Computed values

| crystal | space group | case | method | remark | result |
|---|---|---|---|---|---|
| Ru_i in a-SiN:H ([H] = 20 at.%) | - | q = 0, average of the lowest-energy sites of the cells | PBEsol on r2SCAN geometries | not checked against measurements; the glass is a bond-switching model; the glass settled further in some cells | solution energy referenced to bulk Ru 1.89 eV; incorporation energy relative to an isolated Ru atom -5.88 eV |
| CoSi | P213, no. 198 | C bound to the Co vacancy, C adjacent to 2 Co and 4 Si, including the cost of creating the vacancy, diamond as C source, elemental reservoir for the removed Co | PBEsol on rescaled r2SCAN geometries | not checked against measurements | solution energy without ZPE correction 5.05 eV |
| an extra Ru atom in amorphous La2Si2O7 | - | charge +2, Fermi level at mid-gap, mean over cells' lowest sites | r2SCAN+rVV10 on r2SCAN geometries | not checked against measurements; a learned potential made the glass | solution energy referenced to bulk Ru 2.61 eV; incorporation energy relative to an isolated Ru atom -4.06 eV |
| porous organosilicate glass (SiCOH) with two methyl groups to three Si (modelled as Si27C18O45H54) | - | one Xe atom, at one cell's lowest site, centred 3.34 Å from the nearest atom of the undisturbed glass, closest contact Xe to H 3.38 Å | r2SCAN on r2SCAN+rVV10 geometries | not checked against measurements; the glass is a bond-switching model | incorporation energy relative to the isolated gas species (negative if bound) -0.10 eV |
| Al2SiO5 glass | - | one H2O molecule, guest in the most stable position of one cell, its centre 2.35 Å from the nearest atom of the empty glass, nearest guest–host pair H–O at 1.55 Å | r2SCAN on r2SCAN+rVV10 geometries | not checked against measurements; a learned potential made the glass; for the intact gas, which may also react with the glass | incorporation energy relative to the isolated gas species (negative if bound) -1.00 eV |
| Ni3Si | Pm-3m, no. 221 | B bound to the Ni vacancy, 8 Ni and 4 Si around B, counting Ni vacancy formation relative to pure Ni, B chemical potential set by its α-rhombohedral phase | r²SCAN | not checked against measurements | solution energy without ZPE correction 1.03 eV |
| interstitial Rh solute atom in hydrogenated amorphous silicon carbonitride SiCN:H (39% H) | - | charge state +2, EF at midgap, averaged over the lowest-energy site of each cell | r²SCAN | not checked against measurements; the glass is a bond-switching model; the glass settled further in some cells | solution energy referenced to bulk Rh 4.58 eV; incorporation energy relative to an isolated Rh atom -0.83 eV |
| amorphous Ta50C25N25 with one added Ru atom | - | initial guess: largest voids, structure relaxed, mean across sites | r²SCAN | not checked against measurements; a learned potential made the glass; the glass settled further at some sites | solution energy referenced to bulk Ru 0.38 eV |
| WSi2 | I4/mmm | Li on W's site, rich limits set by the pure elements or spontaneous vacancies, ignoring other compounds | PBEsol on r2SCAN geometries | not checked against measurements; may not be converged with the cell's size | dissolution energy of Li from bulk Li (W-rich) 2.16 eV; dissolution energy of Li from bulk Li (Si-rich) 0.82 eV |
| Pt | Fm-3m | interstitial B, most stable site, B next to 6 Pt, B taken from α-rhombohedral B | PBEsol on rescaled r2SCAN geometries | the same calculation in r2SCAN missed its lab check on heats of solution; run without spin, though r2SCAN would give the crystal moments | solution energy without ZPE correction -0.19 eV |
| amorphous SiOCN with 11% H (modelled as Si40O40N18C10H14) | - | one NH3 molecule, at one cell's lowest site, centred 2.4 Å from the nearest atom of the undisturbed glass, closest contact H to O 2.04 Å | r2SCAN on r2SCAN+rVV10 geometries | not checked against measurements; the glass is a bond-switching model | incorporation energy relative to the isolated gas species (negative if bound) -0.57 eV |
| amorphous Ta75Si25 with one added Au atom | - | initial guess: largest voids, structure relaxed, mean across sites | PBEsol on r2SCAN geometries | not checked against measurements; a learned potential made the glass | solution energy referenced to bulk Au 1.31 eV |
| a-SiO2 with a low mass density | - | one triplet O2 molecule, most stable site in a single supercell, center 3.13 Å from the nearest unperturbed host atom, shortest guest–host distance d(O–O) = 3.13 Å | PBE0-D3(BJ) on r2SCAN+rVV10 geometries | not checked against measurements; the glass is a bond-switching model; the search can miss sites where the gas takes an electron or reacts | incorporation energy relative to the isolated gas species (negative if bound) -0.21 eV |
| amorphous Si3N4 with one added In atom | - | charge state +3, EF at midgap, averaged over the lowest-energy site of each cell | r2SCAN+rVV10 on r2SCAN geometries | not checked against measurements; a learned potential made the glass; the guest binds to a flaw of the glass in some cells | solution energy referenced to bulk In 3.78 eV; incorporation energy relative to an isolated In atom 1.13 eV |
| amorphous Ti42C17N41 with one added P atom | - | initial guess: largest voids, structure relaxed, mean across sites | RPBE on r2SCAN geometries | not checked against measurements; a learned potential made the glass | solution energy referenced to bulk P 0.73 eV |
| an extra Ca atom in organosilicate glass (SiCOH) with one methyl group to each Si | - | charge +1, Fermi level at mid-gap, mean over cells' lowest sites | r²SCAN | not checked against measurements; the glass is a bond-switching model | solution energy referenced to bulk Ca 0.05 eV; incorporation energy relative to an isolated Ca atom -2.05 eV |
| organosilicate glass (SiCOH) with one methyl group to each Si (modelled as Si22C22O33H66) | - | one NH3 molecule, at one cell's lowest site, centred 2.37 Å from the nearest atom of the undisturbed glass, closest contact H to O 2.27 Å | PBE0-D3(BJ) on r2SCAN+rVV10 geometries | not checked against measurements; the glass is a bond-switching model | incorporation energy relative to the isolated gas species (negative if bound) -0.38 eV |
| amorphous Al2O3 with one added Ir atom | - | charge state +2, EF at midgap, averaged over the lowest-energy site of each cell | PBEsol on r2SCAN geometries | not checked against measurements; a learned potential made the glass; the glass settled further in some cells | solution energy referenced to bulk Ir 4.79 eV; incorporation energy relative to an isolated Ir atom -3.58 eV |
| an extra Al atom in amorphous SiOₓ with x = 1.75 | - | charge +3, Fermi level at mid-gap, mean over cells' lowest sites | r2SCAN+rVV10 on r2SCAN geometries | not checked against measurements; the glass is a bond-switching model | solution energy referenced to bulk Al 5.96 eV; incorporation energy relative to an isolated Al atom 2.22 eV |
| WC | P-6m2, no. 187 | Ni at the W position, element-rich limits at μi = μi(pure element) or where a vacancy formation energy reaches zero, other compounds neglected | r²SCAN | not checked against measurements | dissolution energy of Ni from bulk Ni (W-rich) 3.52 eV; dissolution energy of Ni from bulk Ni (C-rich) 3.06 eV |
| Nb | Im-3m, no. 229 | Ti on a lattice site | r²SCAN | not checked against measurements | solution energy of Ti relative to bulk Ti 0.09 eV |
| organosilicate glass (SiCOH) with one methyl group to three Si (modelled as Si30C10O55H30) | - | one Ne atom, at one cell's lowest site, centred 3.03 Å from the nearest atom of the undisturbed glass, closest contact Ne to O 3.04 Å | rev-vdW-DF2 on r2SCAN+rVV10 geometries | not checked against measurements; the glass is a bond-switching model | incorporation energy relative to the isolated gas species (negative if bound) -0.10 eV |
| non-crystalline SiO2 with 1 mol of OH per 6 mol of Si (simulation cell Si36O75H6) | - | one CH4 molecule, guest in the most stable position of one cell, its centre 3.14 Å from the nearest atom of the empty glass, nearest guest–host pair H–O at 2.69 Å | r2SCAN+rVV10 | not checked against measurements; the glass is a bond-switching model | incorporation energy relative to the isolated gas species (negative if bound) -0.31 eV; zero-point energy correction to the solution energy 0.04 eV |
| Zr | P63/mmc, no. 194 | W on a lattice site | PBEsol on r2SCAN geometries | not checked against measurements | solution energy of W relative to bulk W 1.41 eV |
| amorphous SiO2 with one added Sr atom | - | q = 0, average of the lowest-energy sites of the cells | PBEsol on r2SCAN geometries | not checked against measurements; a learned potential made the glass | solution energy referenced to bulk Sr -0.64 eV; incorporation energy relative to an isolated Sr atom -2.46 eV |
| amorphous Y2O3 with one added Al atom | - | charge state +3, EF at midgap, averaged over the lowest-energy site of each cell | r2SCAN+rVV10 on r2SCAN geometries | not checked against measurements; a learned potential made the glass; the glass settled further in some cells | solution energy referenced to bulk Al -3.65 eV; incorporation energy relative to an isolated Al atom -7.39 eV |
| AlTi2N | P63/mmc, no. 194 | Co at the N position | PBEsol on r2SCAN geometries | not checked against measurements | Co impurity formation energy, referenced to bulk Co and N2 7.13 eV |
| Ti5Si3 | P63/mcm, no. 193 | W in an interstitial position | r²SCAN | not checked against measurements; it pushes an atom of Si off its site | solution energy of W relative to bulk W 3.14 eV |
| amorphous MgAl2O4 with one added Mg atom | - | charge state +2, EF at midgap, averaged over the lowest-energy site of each cell | HSE06 on r2SCAN geometries | not checked against measurements; a learned potential made the glass | incorporation energy relative to an isolated Mg atom -3.73 eV |
| Al2Au | Fm-3m, no. 225 | H in an interstitial position, most favorable position, H surrounded by 1 Au and 2 Al atoms, with respect to H in gaseous H2 | r²SCAN | not checked against measurements | solution energy without ZPE correction 1.03 eV; solution energy E_sol including zero-point energy 1.07 eV |
| PSG with a 1:8 P:Si atomic ratio (modeled as Si32P4O74) | - | one HCl molecule, guest in the most stable position of one cell, its centre 2.96 Å from the nearest atom of the empty glass, nearest guest–host pair H–O at 1.76 Å | r2SCAN+rVV10 | not checked against measurements; the glass is a bond-switching model; for the intact gas, which may also react with the glass | incorporation energy relative to the isolated gas species (negative if bound) -0.52 eV; zero-point energy correction to the solution energy 0.06 eV |
| AlTiN2 | I41/amd, no. 141 | O bound to the Ti vacancy, O next to 1 N and 1 Al, one Al atom moved from its own site to a site of Ti, host N displaced off the lattice sites, including the vacancy's formation, O taken from H2O with release of H2, removed Ti referred to the pure element | r2SCAN+rVV10 on rescaled r2SCAN geometries | not checked against measurements; a site further from the vacancy may bind it more | solution energy without ZPE correction 5.33 eV; ΔE_sol (with r2SCAN ZPE correction) 5.13 eV |